LaYO3 in P-6m2, N substituting for O, 1 in 18
functional: r²SCAN+D3(BJ)
calculated widest gap near the Fermi level: 1.386 eV
calculated gap between filled and empty levels: 1.386 eV

B8 BaO, lutetium atom occupying a barium lattice site, 6.25% Lu doping
functional: HSE
remark: doubtful: the k-mesh, or the interpolation on it, may be too coarse
calculated widest gap near the Fermi level: 3.747 eV
net spin moment of the cell: 0.000 μB
largest spin moment on one atom: 0.000 μB
expt.: undoped BaO (Fm-3m): band gap 4.2 eV (single crystal)

monoclinic Ga₆AlBAs₈ in Pm
functional: r²SCAN
calculated widest gap near the Fermi level: 0.588 eV
calculated gap between filled and empty levels: 0.588 eV

orthorhombic Cs₂Ni₃S₄ in Fmmm, neutral antisite sulfur on the nickel sublattice (site 2 of 2), 36-atom host supercell
functional: r²SCAN
calculated widest gap near the Fermi level: 1.088 eV
calculated gap between filled and empty levels: 1.088 eV

MgCdZn2O4 in P2/m, neutral O vacancy (next to 1 Cd, 2 Mg and 3 Zn), 32-atom cell
functional: LDA
calculated widest gap near the Fermi level: 1.055 eV
calculated gap between filled and empty levels: 1.055 eV

monoclinic Ba₂TaN₃ in C2/c
functional: DD-r²SCANH
calculated widest gap near the Fermi level: 3.469 eV
calculated gap between filled and empty levels: 3.469 eV

cubic NaBa₄B₃N₆ in Im3̄m, neutral antisite sodium on the barium sublattice, 28-atom host supercell
functional: PBEsol+D3(BJ)
calculated widest gap near the Fermi level: 2.054 eV
calculated gap between filled and empty levels: 0.000 eV

rhombohedral CaCdC₂O₆ in R3̄
functional: r²SCAN
calculated widest gap near the Fermi level: 4.263 eV
calculated gap between filled and empty levels: 4.263 eV